First-principles data

Formula  Symmetry  Functional  Remark  Frequency of the lowest Γ-point optical mode (negative values denote imaginary frequencies) [cm^-1]
tetragonal TaCoAg<sub>2</sub>Al<sub>4</sub>  P4/mmm  MACE-MPA-0 (machine-learned potential)  -  36.41
triclinic C<sub>16</sub>H<sub>12</sub>N<sub>8</sub>O<sub>2</sub>  P-1  r²SCAN+D3(BJ)  -  54.75
tetragonal Ag<sub>2</sub>CdSiSe<sub>4</sub>  I-42m  DFT-r2SCAN  -  27.13
rhombohedral La<sub>2</sub>Sb<sub>2</sub>Te<sub>3</sub>  R-3m  DFT (LDA)  -  29.85
RuPtAgAl  F-43m  MACE-MPA-0 (machine-learned potential)  -  93.62
tetragonal ZrHfCu  P4/nmm  SevenNet-l3i5 (machine-learned potential)  -  57.69
C5H5FAtN  P21/m  rVV10  -  25.37
HgGa2O2Se2  P1  SevenNet-l3i5 (machine-learned potential)  -  49.34
orthorhombic Pt<sub>3</sub>Co<sub>3</sub>Al<sub>2</sub>  Pmmm  EAM (force field)  doubtful: it relaxed to a cell whose proportions differ from the given one's by over 8%  81.00
Ca2CuGa3Al4  P-4m2  DFT-PBEsol  -  37.12
hexagonal Zr<sub>5</sub>Ge  P-62m  DFT-PBEsol  -  80.60
monoclinic CuZnInSe<sub>3</sub>  Cm  DFT-r2SCAN  -  53.14
cubic Rh<sub>7</sub>Ag  Fm-3m  BEEF-vdW  -  86.85
rhombohedral Zn<sub>3</sub>Al<sub>2</sub>O<sub>6</sub>  R3m  DFT-PBEsol  -  60.24
tetragonal RbGaHf<sub>2</sub>O<sub>6</sub>  P4/mmm  MACE-MPA-0 (machine-learned potential)  -  34.83
rhombohedral CsOsF<sub>6</sub>  R-3m  SevenNet-0 (machine-learned potential)  -  -41.85